Q: What does DFT (r2SCAN) give for Sb_Se in a sheet of ordered GaSe₀.₅S₀.₅ (1/8 substitution) (remark: doubtful)?
A: The ionization energy is 5.95 eV.

Q: What does DFT (r2SCAN) give for W_Nb in Ti₃Ta₄NbC₄ in P3m1 (1/4 substitution)?
A: The DOS within ~0.4 eV of EF is 0.569 states/eV per atom.

Q: What does r2SCAN+SOC give for Mg₂Pd₄AuBi in R3̄m (remark: doubtful: it includes the strain energy of another functional's geometry)?
A: The ΔHf is -0.45 eV/atom.

Task: estimate the DFT (PBEsol) result for MgAgCu in P4/nmm (remark: without LO-TO splitting).
Answer: highest Γ-point phonon frequency 261 cm^-1

Task: estimate the DFT (PBEsol) result for Sr8Ca in I4/mmm (remark: without LO-TO splitting).
Answer: highest Γ-point phonon frequency 115 cm^-1

Q: What does DD-r2SCANH give for Zn₃AsPO₈ in P1?
A: The median of the energy distribution of optical transitions is 14.61 eV.

Task: estimate the DFT (r2SCAN) result for the (100) surface of HfSe in I4₁md (t_film = 8.8 Å).
Answer: E_surf 1.45 J m⁻²

Q: What does SCAN+rVV10 give for the (010) surface of Zr2RhAu6 in C2/m (3.8 Å film)?
A: The DOS within ~0.2 eV of EF is 0.376 states/eV per atom.

Q: What does DFT (r2SCAN) give for neutral Va_C (site 1 of 4) in Zr₃Ta₅C₈ in C2/m (simulation box of 48 atoms)?
A: The average outward breathing displacement of the defect's nearest neighbours is 0.112 Å and the maximum host-atom displacement is 0.151 Å.

Q: What does HISS give for a (100) thin film of BaAl₂S₄ (ca. 8 Å thick, in the ordered crystal's own setting, outermost S sites occupied by Te)?
A: The calculated VBM–CBM gap is 3.73 eV.

Q: What does TM give for P_N in Ba₂IrAgN in P4/mmm (1/6 substitution)?
A: The substitution energy is 0.66 eV.

Task: estimate the DFT (PBEsol) result for the (112̄0) surface of Sr₂YSbO₆ in R3̄ (t_film = 11.7 Å).
Answer: E_surf 1.20 J m⁻²

Q: What does r2SCAN+rVV10 give for 1T-PdSe2 in P-3m1?
A: The DOS within ~0.2 eV of EF is 0.378 states/eV per atom and the average electron speed at the Fermi level is 4.991 10⁵ m/s.

Task: estimate the DFT (r2SCAN) result for the (112̄0) surface of PtAuAg₂ in P6̄m2 (t_film = 7.0 Å).
Answer: DOS within ~0.2 eV of EF 0.352 states/eV per atom

Q: What does r2SCAN+D3(BJ) give for Te_Po in Cs₂PoAt₆ in Fm3̄m (1/4 substitution)?
A: The calculated maximum gap around the Fermi energy is 1.067 eV and the calculated occupied-unoccupied gap is 1.067 eV.

Task: estimate the DFT (r2SCAN) result for Mg₂Zn₃S₄Se in Imm2.
Answer: cell volume per atom 21.4 Å³ per atom

Q: What does DFT (r2SCAN) give for the (110) surface of Co₄Pt₅Zn in P4/mmm (t_film = 5.7 Å)?
A: The DOS within ~0.2 eV of EF is 0.716 states/eV per atom and the largest on-site spin moment is 2.273 μB.

Q: What does DFT (PBEsol) give for Ti_W in ordered ZrW₀.₅Mo₁.₅ in R3̄m (1/4 substitution)?
A: The DOS within ~0.4 eV of EF is 0.668 states/eV per atom.

Task: estimate the DFT (r2SCAN) result for Ca₂MgZnN in P4/mmm.
Answer: ΔHf -0.51 eV/atom

Task: estimate the HSEsol result for LuAgTe₂ in P4̄2₁m.
Answer: calculated direct gap Eg,dir 1.419 eV

Task: estimate the hybrid DFT (HSE06) result for Y₂IrPdC in P4/mmm.
Answer: DOS within ~0.4 eV of EF 0.330 states/eV per atom

Q: What does HSE06+D3(BJ) give for MoTe₂ in P2₁/m?
A: The calculated VBM–CBM gap is 0.00 eV.
When MoTe2 (1T', P21/m) is measured, the optical gap is 0.06 eV (monolayer, mechanically exfoliated, approximate, FTIR absorption).

Q: What does DFT (PBEsol) give for neutral Va_Ni in bunsenite (NiO) (simulation box of 32 atoms) (remark: not the ground state)?
A: The DOS within ~0.4 eV of EF is 0.854 states/eV per atom, the spin polarization ratio near the Fermi energy is -16.31 %, the total spin moment ms of the cell is 11.99 μB and the largest on-site spin moment is 0.812 μB.

Task: estimate the r2SCAN+rVV10 result for K_Ba (site 2 of 2) in hexagonal BaFeO₃ (1/6 substitution).
Answer: DOS within ~0.4 eV of EF 0.172 states/eV per atom, spin polarization ratio near the Fermi energy -89.76 %, total spin moment ms of the cell 21 μB and largest on-site spin moment 3.787 μB